Simulation summary

We ran PBEsol on HSE06 geometries on Be on Al's site next to Mg on Al's site in wurtzite AlN [P63mc] (charge 0, spin 1, about C1 symmetry, nucleus: Al with 4 N at 1.87 to 1.90 Å, 1.88 Å from the atom with the most spin) (remark: the isotropic part lacks core polarization) and found that its a$_{iso}$(²⁷Al) is -11.0 MHz and its b(²⁷Al) = (A$_∥$ − A$_{iso}$)/2 is 0.43 MHz.

We ran HSE06 on the C$_\text{O}$-Cl$_\text{O}$ associate in sapphire (Al$_2$O$_3$) (charge 0, spin 1/2, about C1 symmetry, nucleus: Al with 5 O at 1.84 to 2.22 Å and 1 C at 1.97 Å, 1.97 Å from the atom with the most spin) (remark: the isotropic part lacks core polarization) and found that its a$_{iso}$(²⁷Al) is 29.5 MHz and its b(²⁷Al) = (A$_∥$ − A$_{iso}$)/2 is 4.47 MHz.